Computed values

ordered Cd₀.₂₅Zn₀.₅Hg₀.₂₅Se₀.₂₅Te₀.₇₅ (space group Cm) by N12 -> calculated band gap 0.34 eV
ordered Sr₀.₂₅Ba₀.₇₅S (space group Cmmm) by MACE-MPA-0 (machine-learned potential) (remark: without LO-TO splitting) -> highest optical phonon frequency at Γ 224 cm^-1
Ca₅As₈ (space group C2/m) by rev-vdW-DF2 -> calculated band gap 0.55 eV
BiMg₂AsO₆ (space group Cmcm) by DFT (PBEsol) -> volume per atom 13.1 Å3/atom